Computed values

Compound; Symmetry; System; Functional; Remark; Result
adsorbate-free Ru (0001) facet; -; N atom (bonded to 2 C and Zr) of intact adsorbed Zr(NEtMe)4, adsorption density 0.63 nm⁻²; r²SCAN on r²SCAN+rVV10 geometries; "the hole is probably overscreened in this small cell; a charge-transfer final state, so the main line may lie higher"; "net Bader charge of the core-ionized nitrogen atom, core-hole charge included -1.20 e; adsorbate's uptake of Bader electrons in response to core ionisation (overstates the charge transfer) 0.68"
HfZrO4; Pc; C on O's site next to Y on Hf's site, an ordered alloy, in its lowest form at each charge; r²SCAN; "the pair may not be bound; not checked against measurements"; "relaxation volume in charge state -2 with the Fermi level at the valence band maximum 13.9 Å³; relaxation volume in charge state -2 with the Fermi level at the conduction band minimum 9.7 Å³"